Q: What does DFT (PBEsol) give for Zn₅Mg₂STe₆ (R3m, rhombohedral)?
A: The elastic Debye temperature is 209.9 K.

Q: What does DFT (PBEsol) give for Zr2CO (Pmma)?
A: The elastic Debye temperature is 623.7 K.

Q: What does BLYP+U give for TiKF₅ (Immm, orthorhombic)?
A: The elastic Debye temperature is 285.0 K.

Task: estimate the DFT (PBEsol) result for LiNiBa₂ (R3m, rhombohedral).
Answer: elastic Debye temperature 124.0 K

Task: estimate the DFT-LDA result for NbRhCo2 (P4/mmm).
Answer: elastic Debye temperature 550.0 K

Q: What does r2SCAN meta-GGA give for SnSi₄C₅ (I4̄m2, tetragonal)?
A: The elastic Debye temperature is 917.1 K.

Task: estimate the MACE-MPA-0 (machine-learned potential) result for MnCo7 (P4/mmm).
Answer: elastic Debye temperature 476.9 K

Q: What does DFT (PBEsol) give for SnCa₂Te₃ (P3̄m1, trigonal)?
A: The elastic Debye temperature is 230.6 K.

Q: What does SevenNet-l3i5 (machine-learned potential) give for Ba2Mn2Ni2Sb3As (C2)?
A: The elastic Debye temperature is 180.5 K.

Q: What does MACE-MPA-0 (machine-learned potential) give for Pt₂Ir₂Sr₄CN₃ (Fmmm, orthorhombic)?
A: The elastic Debye temperature is 250.8 K.

Q: What does DFT (PBEsol) give for Sc₆SbAs₃Se₂ (C2, monoclinic)?
A: The elastic Debye temperature is 394.7 K.

Task: estimate the GFN1-xTB (tight binding) result for Al₄AsP₃ (Amm2, orthorhombic).
Answer: elastic Debye temperature 437.0 K

Q: What does PET-MAD-S 1.6 (machine-learned potential) give for WZrO₄ (Pc, monoclinic)?
A: The elastic Debye temperature is 464.6 K.

Q: What does MACE-MPA-0 (machine-learned potential) give for W₃V (P4/mmm, tetragonal)?
A: The elastic Debye temperature is 367.1 K.

Q: What does r2SCAN meta-GGA give for AlAgTe₂ (P4̄m2, tetragonal)?
A: The elastic Debye temperature is 191.2 K.

Task: estimate the DFT (PBEsol) result for ZnMg₃S₂Te₂ (Pmm2, orthorhombic).
Answer: elastic Debye temperature 233.6 K